DFT results

formula & space group & method & E$_{f}$ [eV/atom] \\
\hline
C$_{7}$H$_{7}$IO$_{3}$ & P2$_{1}$/c & r²SCAN+rVV10 & -0.31 \\